Computed values

Within PBEsol, the Fe-Co-Pt compound Fe₉CoPt₂ (space group #12) (+3% biaxial strain in the (001) plane) is found to have a density of states within about 0.4 eV of the Fermi level of 0.836 states/eV per atom, a spin polarisation near the Fermi level of -52.69 %, a largest spin moment on one atom of 2.767 μB, an energy relative to the unstrained cell of 22.61 meV/atom and a mean in-plane stress, positive in tension of 9.258 GPa. Within BLYP, BaScCoO6 (space group P312) is found to have a net moment of 0.44 μB/atom. C₆H₁₄N₄O₄Te₂ (space group #2) was studied in r²SCAN+D3(BJ), where its volume equals 11.7 Å³/atom. the rubidium rhodium hydride Rb₃RhH₆ (space group #225) was studied in HSEsol, where its mean electron mass equals 0.52 m_e. Cs2TiWN4 (space group I-4) was studied in r²SCAN, where its density equals 5.678 g/cm³, its mean distance to the nearest neighbour equals 2.266 Å, its lattice constant a equals 6.116 Å, its lattice constant c equals 8.655 Å and its mean distance from the Cs site to its 4 nearest neighbours equals 3.473 Å. Within rVV10, Hf2VTe6 (space group C2/m) is found to have a computed band gap of 0.00 eV. Within revTPSS, TiSi₃O₈ (space group #10) (+1.5% biaxial strain in the (001) plane) is found to have a hole mass (harmonic mean over directions) of 1.489 m_e, an energy relative to the unstrained cell of 5.274 meV/atom and a mean in-plane stress, positive in tension of 7.041 GPa. Sc₃As₂Te (space group #164) was studied in HSE12s, where its density of states within about 0.2 eV of the Fermi level equals 0.231 states/eV per atom. TaCoNi2 (space group P4/mmm) was studied in AM05, where its density of states within about 0.2 eV of the Fermi level equals 0.235 states/eV per atom and its mean Fermi velocity equals 3.036 10⁵ m/s. Within r²SCAN, Pb₇SSe₅Te (space group #160) (+1.5% uniaxial strain along [0001]) is found to have a lattice constant a of 4.362 Å, a lattice constant c of 76.27 Å, a density of 7.947 g/cm³, a mean distance to the nearest neighbour of 3.088 Å, a shortest distance from Se to its first shell of neighbours of 3.090 Å and a longest distance from Se to its first shell of neighbours of 3.101 Å. Within r²SCAN, NaGaCl₃Br (space group #9) is found to have a volume of 30.0 Å³/atom. Within rev-vdW-DF2, the zirconium vanadium tin selenide ZrV₂SnSe₈ (space group #164) (spins ferromagnetic) is found to have a lattice constant a of 3.639 Å, a lattice constant c of 23.81 Å, a density of 5.737 g/cm³ and a mean distance to the nearest neighbour of 2.614 Å. the Sr-Cu-Sn compound SrCu₄Sn₂ (space group #140) was studied in r²SCAN, where its bulk modulus equals 84 GPa. Within r²SCAN, the calcium scandium ruthenium oxide Ca₂ScRuO₆ (space group #12) (on the lattice of Sr2ScRuO6) is found to have a net moment of 0.30 μB/atom. Within SevenNet-0 (machine-learned potential), PbSnO3 (space group I4/mcm) is found to have an energy of formation of -1.43 eV/atom. Within HSE06, the cesium potassium rhodium oxide CsK₂RhO₂ (space group #139) (+2% biaxial strain in the (001) plane) is found to have a net moment of 0.33 μB/atom. the V-Re compound VRe₇ (space group #123) (on the lattice of VW7) was studied in r²SCAN, where its bulk modulus equals 268 GPa. the Rh-Co-Cu-Al compound Rh₃CoCu₆Al₂ (space group #8) was studied in SevenNet-0 (machine-learned potential), where its bulk modulus equals 149 GPa. Within r²SCAN+D3(BJ), LiH2I (space group P21/m) is found to have a volume of 18.9 Å³/atom. Within TASK, W₂Sn₃S₂Se₈ (space group #156) is found to have a density of states within about 0.4 eV of the Fermi level of 0.224 states/eV per atom. Within r²SCAN, the Ba-La-Co compound BaLa₂Co (space group #166) is found to have an elastic constant C44 of 2.25 GPa. the calcium lead telluride CaPbTe₂ (space group #123) was studied in PET-OMAD-S (machine-learned potential), where its shear modulus (Hill average) equals 21.75 GPa, its Young's modulus (Hill average) equals 55.42 GPa, its elastic constant C11 equals 69.01 GPa, its elastic constant C12 equals 42.38 GPa, its elastic constant C13 equals 10.23 GPa and its elastic constant C33 equals 103.8 GPa. the barium tin oxide Ba₆SnO₈ (space group #225) (+3% biaxial strain in the (001) plane) was studied in HSE06, where its density equals 5.521 g/cm³, its mean distance to the nearest neighbour equals 2.428 Å, its shortest distance from Sn to its first shell of neighbours equals 2.142 Å, its longest distance from Sn to its first shell of neighbours equals 2.178 Å and its strain normal to the (001) plane equals -2.180 %. Within evGW0@r²SCAN, InBN₂ (space group #156) is found to have a computed smallest direct gap of 1.868 eV. Within AM05, the lutetium platinum carbide LuPtC₂ (space group #129) (remark: doubtful: it includes the strain energy of another functional's geometry) is found to have an energy of formation of -0.07 eV/atom. the magnesium gallium sulfide Mg₂Ga₂S₅ (space group #164) (+1% biaxial strain in the (0001) plane) was studied in sX-LDA, where its computed band gap equals 1.94 eV. Within SCAN0, Gd₂CN₂O₂ (space group #164) (on the lattice of Ho2CN2O2) is found to have a largest spin moment on one atom of 6.867 μB. alpha-nickel molybdate was studied in HSE06 (remark: doubtful), where its hole mass (harmonic mean over directions) equals 1.559 m_e. Within MACE-MPA-0 (machine-learned potential), the barium titanium ruthenium oxide Ba₄TiRuO₈ (space group #65) (-1% uniaxial strain along [010]) is found to have a volume of 15.8 Å³/atom. Within rVV10, CS₂ (carbon disulfide) (space group #60) (remark: doubtful) is found to have a mean electron mass of 1.23 m_e. Within r²SCAN, the Ta-Au compound Ta₃Au₂ (space group #139) is found to have a density of states within about 0.2 eV of the Fermi level of 0.568 states/eV per atom. the Fe-Co-Pt compound FeCo₄Pt (space group #191) (+3% shear strain between [0001] and [11-20]) was studied in optB88-vdW, where its computed band gap equals 0.00 eV.